Calculated properties

We ran ωB97M-V//ωB97X-D3(BJ) on the electron-induced dipolar dissociation of gaseous SbOBr2 into O⁻ and SbBr2⁺ (remark: not checked against measurements) and found that its thermochemical threshold energy at 0 K is 9.57 eV.

We ran r2SCAN+rVV10 on a selenium-on-phosphorus substitution (Se(P)) in cubic AsIn4P3 (P-43m) (an ordered alloy) and found that its Bader charge of the Se atom (defect charge +1) is -0.86 e.

We ran r2SCAN+rVV10 on BF3/fluorinated w-ZnO(10-10) (11.9 F nm⁻²) (coverage 0.75 per nm², intact) (remark: the surface is metastable, as it has a lower form) and found that its net Bader charge on the adsorbate is -0.04 e and its vacuum level shift on adsorption is 0.28 eV.

We ran DFT-LDA on oxygen-deficient B-doped rutile TiO2 (2 Ti-site B and 1 O vacancy in 12 f.u.) (lowest arrangement found, stress-free, space group P1, the ideal rutile cell's axes a ≤ b) (remark: not checked against measurements; the rutile cell is partly reconstructed; the rutile cell can't hold a distortion that may lower it) and found that its lattice constant a is 4.487 Å, its lattice constant b is 4.631 Å, its lattice constant c is 2.877 Å, its volume per formula unit is 29.89 Å³ and its largest deviation of a cell angle from 90° is 0.5 degrees.

When single Na atom on freestanding 1T-ZrS2 monolayer with two S vacancies at nearest sites on opposite faces is calculated with rev-vdW-DF2 on r2SCAN+rVV10 geometries (remark: the same calculation in r2SCAN+rVV10 missed its lab check; the empty opening is metastable), the energy relative to the free atom (at the transition state for passing through) is -0.34 eV and the energy relative to an adatom on the pristine sheet (at the transition state for passing through) is 2.10 eV.

When a slab model of the orthorhombic Pca21 HfO2 (011) surface (free-standing, 4 cation layers) (polar axis c, with 3 H2O taken up on each face and 1 × (H⁺ taken off on the positive face and H⁺ added on the negative face) per 37 Å² cell) is calculated with PBEsol on r2SCAN+rVV10 geometries (remark: not checked against measurements), the surface energy (mean of both faces, relative to the crystal and free H2O at 0 K) is -0.26 J/m2, the energy relative to the bulk monoclinic (P21/c) phase and free H2O at 0 K is -88.3 meV per cation, the energy of the crystal that it was cut from relative to the bulk monoclinic (P21/c) phase is 60.0 meV per cation and the energy change from the bare film (per cell, taking up H2O, negative if favorable) is -9.285 eV.

We ran DFT-LDA on HfO2 (Pca2₁) doped with Si at 6.25% of the cation sublattice ((111) film at 0% biaxial strain, one quasi-random Hf30Si2O64 cell, uniform polarization reversal with the polar and spacer layers swapping roles) (remark: not checked against measurements; another path to the same state is lower) and found that its switching barrier is 65.6 meV per formula unit.

When Mg3Co2Ga7 (C2/c) (r2SCAN structure, axes a < c < b) is calculated with r2SCAN + Boltzmann transport with a constant mean free path (remark: this method missed its lab check; the bands' parts of the mean Hall coefficient nearly cancel, so unequal scattering could change even its sign; so anisotropic that a polycrystal's value can lie far from the mean), the ordinary weak-field Hall coefficient at 295 K (negative if electron-like) (averaged over directions) is 1.03 ×10⁻¹⁰ m³/C.

When V_O near the a-La2O3/a-SiO2 interface (1.8 Å into the amorphous La2O3 from interface 1, total charge 0, reaction: the O vacancy + H2 → 2 H on its cations) is calculated with r2SCAN meta-GGA (remark: one path at one site in one model; the products have a lower arrangement; a lower spin state wasn't relaxed; not checked against measurements), the reverse barrier is 2.47 eV and the reaction energy (final less initial state) is -2.26 eV.

When the gas-phase dissociative ionization e⁻ + SiMe2(NH2) → SiMe2 + NH2⁺ + 2 e⁻ is calculated with PBE0-D3(BJ)//ωB97X-D3(BJ) (remark: not checked against measurements), the thermochemical threshold energy at 0 K is 14.63 eV.

When a Si atom (bonded to 1 H at 1.49 Å and 3 Si at 2.37 to 2.43 Å; 0.5 Å into the Si from the Si/SiO2 interface at the channel's upper face) in a stack of ZrO2/SiO2 on Si(001) is calculated with HSE06 ΔSCF (remark: atoms' shifts narrowly missed their lab check; one small model of the interface; the frozen core made Si's shifts 12% too large in test molecules), the core-level Si 2p binding-energy shift (relative to the mean line inside the Si) is 0.25 eV.

We ran r2SCAN meta-GGA on a Ga atom (bonded to 4 O; 3.20 Å from the defect) at interstitial H (charge -1; as H on metal; nearest metals In at 1.7 Å, Zn at 2.8 Å, In at 3.1 Å, Ga at 3.2 Å and Ga at 3.2 Å) in amorphous indium gallium zinc oxide with an atomic ratio of In:Ga:Zn = 3:2:1 (remark: not checked against measurements; a learned potential made the glass; usually not the lowest form at this charge; without the cell's charged background, about 0.2 eV higher per unit of positive charge; with the core hole its sign may differ) and found that its initial-state Ga 1s binding-energy shift (relative to its element's mean in the defect-free film) is -0.27 eV and its initial-state Ga 1s binding-energy shift (relative to the same atom without the defect) is -0.16 eV.

We ran r2SCAN + a Boltzmann size-effect model on L21 InNi2Sc ((111) top surface, current in that plane and perpendicular to [10-1], single crystal with fully diffuse surfaces) (remark: not checked against measurements; its bulk resistivity comes from a calculation that missed its lab check) and found that its square-wire resistivity at 295 K (5 nm wide) is 34.6 μΩ cm, its square-wire resistivity at 295 K (10 nm wide) is 24.2 μΩ cm and its square-wire resistivity at 295 K (20 nm wide) is 19.2 μΩ cm.

When the hydrogen-oxygen pair (H(i)–O(Se)) in 2H-tungsten diselenide (2H polytype, at the measured lattice, charge +1, atom: O with 1 H at 0.97 Å and 3 W at 2.19 Å, part of the defect) is calculated with PBEsol ΔSCF on r2SCAN geometries (remark: such values missed their lab check), the core-level O 1s binding-energy shift (relative to O on Se's site at charge 0) is 2.76 eV.

We ran HSE06-D3(BJ)//r2SCAN+rVV10 on the etch step (*Ge)(*GeH)(*Si)Si(OH) + HF(g) + HF(g) → (*Ge)(*Si)SiF(OH) + *GeH2 + HF(g) (HF breaking the Si-Ge dimer bond, with a second HF as the proton's relay) on Si0.5Ge0.5(100), with OH on each dimer's Si and H on its Ge, on alternate sides of the row (at the Si that starts bonded to O at 1.66, Si at 2.36, Ge at 2.40 and Ge at 2.46 Å, whose 2.46 Å bond breaks, 1.22 nm² cell) (remark: its k-points omit Γ, so the gap may be too wide; one random arrangement of the alloy) and found that its calculated gap of the thin slab with its surface states (before the step) is 1.89 eV, its highest occupied level of the slab (before the step, relative to vacuum) is -4.99 eV, its lowest unoccupied level of the slab (before the step, relative to vacuum) is -3.10 eV, its calculated gap of the thin slab with its surface states (after the step, with any gaseous product gone) is 1.95 eV, its highest occupied level of the slab (after the step, with any gaseous product gone, relative to vacuum) is -4.97 eV and its lowest unoccupied level of the slab (after the step, with any gaseous product gone, relative to vacuum) is -3.02 eV.

We ran HSE06 ΔSCF on an O atom (bonded to 2 Si at 1.64 to 1.67 Å with an angle of 119°; 0.3 Å from the defect's centre; 1.3 Å into the amorphous Si4O5N2 from the interface) at an N vacancy (charge +1; 1.0 Å into the amorphous Si4O5N2 from the interface) in a stack of Si4O5N2 film on the Si(001) substrate (remark: atoms' shifts narrowly missed their lab check; one small model of the interface; atoms move off their sites) and found that its core-level O 1s binding-energy shift (relative to the mean line inside the amorphous Si4O5N2 without the defect) is 0.19 eV.